Calculations on the reaction Cl* + H* → HCl(g) (recombinative desorption) at two top atoms that face each other across a trough (Al-Cl and N-H) on otherwise clean AlN(101̄0) surface (cell area 1.23 nm²) with rev-vdW-DF2//r²SCAN+rVV10 (remark: not checked against measurements) yield an E(separated products) − E(initial state) of 3.08 eV.

Calculations on diamond(100)-(2×1), with one H on each dimer atom, after replacing 11.9 H per nm² by Cl (1.01 nm² cell) with r²SCAN+rVV10 (remark: from a provisional projection) yield an avg. ICOHP (C–C back bonds, intact), before modification, surface C binding 1 added Cl of -10.07 eV and an avg. ICOHP (C–C back bonds, intact), after modification, surface C bound to 1 added Cl of -9.92 eV.

Calculations on the gas-phase oxygen transfer WCp2 + N2O → WOCp2 + N2 with PBE0-D3(BJ)//ωB97X-D3(BJ) (remark: the same calculation in ωB97M-V missed its lab check on transition metals' reaction enthalpies; strong spin-orbit coupling is left out) yield a ΔH of reaction at 298 K of -373.2 kJ mol⁻¹.

Calculations on a short-circuited capacitor of tetragonal P4mm PbZr₀.₅Ti₀.₅O₃(001) with TiN(001) electrodes (16 cation planes thick, ending in (Zr,Ti)O2 below and PbO above, ordered alloy, rock-salt TiN strained to fit the film, abrupt single-domain model, polarized toward the top interface) with TASK on r²SCAN+rVV10 geometries (remark: not checked against measurements; the electrode is strained by up to 5.5%; sensitive to spin) yield an internal electric field along the film normal (positive along the polarization) of 0.1 MV/cm.

Calculations on an interstitial Ar atom in B₄C [Cm] (using elemental reference phases for the atomic chemical potentials) with HSE06 (remark: a lower state may be missing; the guest may have taken a host atom's site; not checked against measurements) yield a formation energy for E_F in the middle of the band gap of 11.65 eV, a favoured charge state with the Fermi energy at the middle of the band gap of 0.00 e, an E_f(q = +2, E_F = E_VBM) of 8.68 eV, an E_f(q = 0, E_F = E_VBM) of 11.65 eV and an E_f(q = -2, E_F = E_VBM) of 17.59 eV.

Calculations on the reaction O-H* + (O)2BCl* → (O)3B* + HCl (later ligand exchange; following O-H* + BCl3 → O-BCl2* + HCl and then O-H* + O-BCl2* → (O)2BCl* + HCl; the grafted B is bonded to two O and one OH of the surface) on hydroxyl-covered α-Al₂O₃(0001) surface bearing 15.3 bridging OH groups nm⁻² (1.37 nm² supercell) with rev-vdW-DF2//r²SCAN+rVV10 (remark: not checked against measurements) yield a net reaction energy to the desorbed, separated products of 0.28 eV, a reaction energy to the adsorbed products, before desorption of -0.21 eV and an energy cost of desorbing the gaseous product from the surface of 0.49 eV.

With ωB97M-V//r²SCAN+rVV10, we obtain for the reaction ZrI2* + 2 F* → Zr vacancy + ZrF2I2(g) at a top Zr atom (originally bonded to 6 F; already out on the surface, 6.4 Å from its lattice site) on fluorinated (1̄11)-oriented slab of monoclinic ZrO₂ with 18.0 × 10¹⁴ fluorine atoms per cm² (rebuilt surface geometry, in-plane cell area 1.33 nm²) (remark: not checked against measurements; a state may be metastable; the surface has many rebuilt forms, and lower ones may exist; the surface is metastable, as it has a lower form) an E_des of the etch product of 2.48 eV.

Calculations on a surface Ta atom (bonded to 10 Ta, and to C and O of the adsorbate; 0.1 Å above the adsorbate-free surface's top heavy atom) beside intact adsorbed HCOOH on adsorbate-free Ta(110) (coverage = 0.81/nm2) with r²SCAN on r²SCAN+rVV10 geometries yield an atoms-in-molecules (AIM) charge on Ta in the ground state of 0.29 e and a final-state Bader charge of Ta, including the core-hole charge of -0.42 e.

Calculations on the polar orthorhombic Pca21 phase of HfO₂ with sulfur on 3.12% of the anion sites (stress: 0, cell: Hf₃₂O₆₂S₂, polarization switching: homogeneous, path: via tetragonal) with r2SCAN (remark: not checked against measurements; the tetragonal structure is distorted) yield a ferroelectric switching barrier of 95.8 meV per formula unit, an energy of the switched state relative to the initial state, with the dopant sites unchanged of 0.0 meV per formula unit and a half of the polarisation reversal 2P_s along the c-axis of 57.2 μC cm⁻².

With DD-PBE0 on HSE06 geometries, we obtain for a Sc-for-Mg substitution next to a Ti-for-Mg substitution in MgO (charge 0, spin 3/2, about C2v symmetry, nucleus: O with 6 Mg at 2.08 to 2.11 Å, 4.7 Å from the atom with the most spin, mean of 2 alike) an isotropic hyperfine interaction with the oxygen-17 nucleus of -0.53 MHz, a ¹⁷O dipolar hyperfine coupling T (A∥ = a_iso + 2T) of -0.13 MHz, a C_Q(¹⁷O) of 0.45 MHz and an atomic spin population (Voronoi partitioning) of 0.001 electrons.

With r2SCAN, we obtain for IrAl₃ [P6₃/mmc] (Na₃As structure, under uniaxial tensile stress along [101̄0]) a transverse strain ε_⊥ orthogonal to [1̄21̄0] and the load under an applied tensile strain of 1% of 0.0 %, a transverse strain ε_⊥ orthogonal to [1̄21̄0] and the load under an applied tensile strain of 2.5% of -0.1 %, a transverse strain ε_⊥ orthogonal to [1̄21̄0] and the load under an applied tensile strain of 5% of -0.2 %, a transverse strain ε_⊥ orthogonal to [1̄21̄0] and the load under an applied tensile strain of 7.5% of -0.3 %, a transverse strain ε_⊥ orthogonal to [1̄21̄0] and the load under an applied tensile strain of 10% of -0.3 % and a transverse strain ε_⊥ orthogonal to [1̄21̄0] and the load under an applied tensile strain of 12.5% of -0.4 %.

Calculations on the 13 O atoms (those within 4 Å of the defect) at an O vacancy (charge +2; the missing O was bonded to 2 In and 1 Ga; nearest metals Ga at 2.6 Å, In at 2.6 Å, In at 2.8 Å, In at 3.2 Å and In at 3.4 Å) in amorphous oxide of In and Ga in the atomic ratio 2:1 with r2SCAN (remark: not checked against measurements; a learned potential made the glass; includes a lasting rearrangement of the glass; without the cell's charged background, about 0.2 eV higher per unit of positive charge) yield a mean O 1s binding energy shift in the initial-state approximation, relative to the same atoms without the defect of 0.12 eV.

With r²SCAN on HSE06 geometries, we obtain for an O-for-N substitution next to a B vacancy defect in zinc-blende BN (charge -1, spin 1/2, about Cs symmetry, nucleus: B with 4 N at 1.51 to 1.59 Å, 1.51 Å from the atom with the most spin) (remark: in a test radical the isotropic part was over 25% off the all-electron value) an isotropic hyperfine parameter a for ¹¹B of -19.9 MHz and a ¹¹B anisotropic hyperfine constant b (A∥ = a + 2b) of 2.27 MHz.

Calculations on the reaction Ga-O-H* + Ti(OMe)4 → Ga-O-Ti(OMe)3* + MeOH (next cycle's ligand exchange; following O-H* + GaMe3 → O-GaMe2* + CH4 and then O-GaMe2* + H2O → O-GaMe(OH)* + CH4 and then O-GaMe(OH)* + H2O → O-Ga(OH)2* + CH4; the grafted Ga is bonded to one O and one OH of the surface) on α-cristobalite SiO₂(101) with a single-silanol density of 4.9 nm⁻² (cell area 1.63 nm²) with r²SCAN+rVV10 (remark: this method missed its lab check on barriers; the reference surface relaxed to a lower form; the starting fragment isn't quite the equation's) yield a barrier height measured from the separated reactants of -1.21 eV and a reverse activation energy relative to the adsorbed products of 0.17 eV.

Calculations on C on O's site with added H near the interface of amorphous HfO2 on amorphous InGaZnO4 (3.1 Å into the amorphous InGaZnO4 from interface 1) with r2SCAN (remark: one site in one model; includes a wider rearrangement of the stack; its depth differs with its charge; the passivant doesn't stay bonded at the defect; not checked against measurements) yield a H binding energy at fixed charge state q = +4 (free-atom reference, positive = bound) of 2.53 eV and a H binding energy at fixed charge state q = +3 (free-atom reference, positive = bound) of 2.95 eV.

Calculations on Mo substituting for Al near the interface of amorphous Al₂O₃ on single-layer MoS₂ (2.9 Å from interface 1 in a-Al₂O₃, coordinated by 4 O) with HISS (remark: one site in one model; shallow levels aren't counted) yield an energetically favored charge state with E_F at the top of the valence band of monolayer MoS₂ of 2 e and a stable defect charge at E_C − E_F = 0 in 1L MoS₂ of 1 e.

With r²SCAN on HSE06 geometries, we obtain for Al on Hf's site next to Nb on Hf's site in monoclinic HfO2 [P21/c] (charge -1, spin 1/2, about C1 symmetry, nucleus: Hf with 7 O at 2.03 to 2.25 Å, 3.38 Å from the atom with the most spin) an atomic spin population (Voronoi partitioning) of 0.006 electrons.

Calculations on a cell of 16 BaO formula units in the NaCl structure with 4 Ca substituting for Ba (P1, one SQS, σ_ij = 0, pseudocubic frame with a ≤ b ≤ c) with LDA (remark: not checked against measurements; includes local shifts around the defects) yield a site-averaged Ba polar displacement δ_a of 0.038 Å, a b component of the average Ba polar displacement of 0.048 Å and a mean Ba polar displacement ⟨u_c⟩ of 0.165 Å.

With r²SCAN ΔSCF on r²SCAN+rVV10 geometries, we obtain for a C atom (bonded to 3 H and N; one of 4 alike) of intact adsorbed Hf(NEtMe)4 on adsorbate-free W(110) (coverage = 0.67/nm2) (remark: its lab check passed, but had no case like this) a C 1s binding energy (referenced to the Fermi level, calibrated to one measured line) of 285.46 eV.

With r²SCAN on HSE06 geometries, we obtain for a C-for-N substitution next to antisite Si on the N sublattice in beta-Si₃N₄ [P6₃/m] (charge -1, spin 1/2, on the N site with 3 Si at a mean 1.73 Å and the N site with 3 Si at a mean 1.73 Å, about C1 symmetry, nucleus: N with 3 Si at 1.71 to 1.75 Å, 1.75 Å from the atom with the most spin) (remark: this charge is never the stable one) a ¹⁴N quadrupole coupling constant e²qQ/h of -1.94 MHz and an atomic spin population (Voronoi partitioning) of 0.055 electrons.

Calculations on hexagonal ZnO (P63mc) with Pb substituting for 6.25% of the Zn atoms (2.6×10²¹ cm⁻³) (regularly spaced neutral dopants, constrained to the pristine r2SCAN cell, no SO coupling) with TASK on r²SCAN geometries (remark: not checked against measurements) yield a ΔE_VBM (doped minus undoped, host cores aligned) of 0.085 eV, a band-unfolding weight of the VBM state of 77 % and a percentage contribution of lead to the valence band maximum (VBM) of 0.1 %.

With r²SCAN + Landauer transport, we obtain for cobalt at a coherent Σ3 (111)[11̄0] twin boundary in face-centered cubic iridium (solute in place of Ir, solute density per area 5.21 nm⁻²) (remark: this method missed its lab check on pure metals' clean boundaries; what a magnetic solute adds depends strongly on the functional; may not be converged) a solute contribution to the specific grain boundary resistance of 0.248 fΩ m², a specific resistance of 0.346 fΩ m², a mean electron reflectance of 39.6 % and a conductance per area from the Landauer formula of 1.144 ×10¹⁵ S/m².

With PBE0-D3(BJ)//ωB97X-D3(BJ), we obtain for the reaction of TaBr₄F with HF to form TaBr₃F₂ and HBr in the gas phase (remark: the same calculation in ωB97M-V missed its lab check on transition metals' reaction enthalpies) a ΔH of reaction at 298 K of -32.9 kJ mol⁻¹.

Calculations on the reaction Al(C2H5)(acac)* → Al(C2H5)* + acac* on Al-terminated Ni2Al3(10-11) (acac: acetylacetonate) with RPBE//rev-vdW-DF2 yield an activation energy from the adsorbed reactant of 1.16 eV.

Calculations on the dissociation step acacH(ad) → acac(ad) + H(ad) on the Rh(100) facet (Hacac: acetylacetone (enol), acac: acetylacetonate) with rev-vdW-DF2 (remark: this method missed its lab check) yield an activation energy from the adsorbed reactant of 0.92 eV and an E_TS − E(gas-phase reactant) of -1.21 eV.

With PBE0-D3(BJ) on r²SCAN+rVV10 geometries, we obtain for the reaction Si-CH3 + H2S → Si-SH + CH4 of one molecule with one Si-CH3 bond in organosilicate glass (SiCOH) in porous form (methyl:Si = 2:3, cell formula Si₂₇C₁₈O₄₅H₅₄) (site selected as typical, Si–C distance 1.84 Å, first shell of 3 O and 1 C for the attacked Si, 3 H and 1 Si for the leaving C, Si–C–neighbor angles 110°, 111°, 111°) (remark: the glass is a bond-switching model) a theoretical zone-centre energy gap of the cell prior to the molecule's arrival of 7.77 eV, a theoretical HOMO–LUMO gap of the reactant-complex cell at Γ of 6.63 eV, a theoretical transition-state band gap at Γ of 5.68 eV and a theoretical band gap E_g of the simulation cell (Γ point, product) of 6.58 eV.

With RPBE, we obtain for a Si dangling bond (backed by one Ge, one O and one Si) near the interface of HfO₂/SiO₂ on Si₀.₇₅Ge₀.₂₅(001) strained to Si (0.6 Å into the Si0.75Ge0.25 from interface 1, the upper (001) face of Si0.75Ge0.25 against SiO2, total charge 0, reaction: Si• + HF → Si-F + H) (remark: one path at one site in one model; not checked against measurements) an E(separated products) − E(separated reactants) of 0.32 eV.

Calculations on the transition state of the gas-phase protolysis Sn(CH3)3Cl + HCl → Sn(CH3)2Cl2 + CH4 (singlet path) with ωB97X-D3(BJ) yield an interatomic distance R(Sn-C) of the cleaving bond of 2.29 Å, a Mayer bond order for the Sn-C bond being cleaved of 0.68, an interatomic distance R(H-Cl) of the cleaving bond of 1.60 Å, a Mayer bond order for the H-Cl bond being cleaved of 0.46, a distance between the Sn and Cl atoms of the bond being made of 2.84 Å and a Mayer bond order of the incipient Sn···Cl bond of 0.37.

With ωB97M-V/SMD//B3LYP-D4, we obtain for transition state 2 of the aqueous-phase SiF₃-N(CH₃)₂ + HF reaction (Si–N scission, cluster model of SiCN) (3 further explicit waters, etchant at 1 mol/L, associative path; at this point: 2 H transfers) a Si-N WBO (bond to leaving group) of 0.67, an IAO partial charge of the central Si of 2.00 e and an intrinsic atomic orbital (IAO) charge of the departing nitrogen of -0.69 e.

Calculations on wurtzite CdSe (P63mc) with In on 2.78% of the Cd sites (4.9×10²⁰ cm⁻³) (periodic array of neutral dopants, at the undoped r2SCAN+rVV10 lattice, no spin-orbit coupling) with TASK on r²SCAN geometries (remark: not checked against measurements) yield an electron Fermi energy (E_F − E_c) from the unperturbed host band structure at the same carrier concentration of 0.955 eV and a Fermi-level DOS of the undoped crystal in the rigid-band approximation (RBA) at the same electron density n of 1.1e+21 per eV per cm³.

Calculations on interstitial H next to interstitial H in alpha-quartz GeO2 [P3121] (charge +1, spin 1/2, about C1 symmetry, nucleus: H with 1 O at 0.98 Å, part of the defect, 2.47 Å from the atom with the most spin) with HSE06 (remark: this charge is never the stable one) yield an eigenvalue of A(¹H) closest to zero of -3.99 MHz, a ¹H hyperfine parameter A_2 (principal values ordered by magnitude) of 4.18 MHz and a largest-magnitude principal value of the ¹H hyperfine tensor of -6.83 MHz.

Calculations on interstitial C atom in the vicinity of the a-Al₂O₃/a-InGa₃Zn₂O₈ interface (0.8 Å into the amorphous InGa3Zn2O8 from interface 2, bonded to 1 Ga + 2 O at charge +2, bonded to 1 Ga + 1 In + 1 O at charge 0) with HSE06 (remark: one site in one model; includes a wider rearrangement of the stack; this method missed its lab check) yield a U_eff (q = +1) of -1.17 eV.